Simulation summary

| Compound | Symmetry | Case | Theory | ΔE vs. the undeformed cell [meV/atom] | Uniaxial stress (+ tensile, − compressive) [GPa] |
|---|---|---|---|---|---|
| InGaPSb | R3m | [11-20] axis strained uniaxially by +3% | GGA-PBEsol | 5.032 | 1.931 |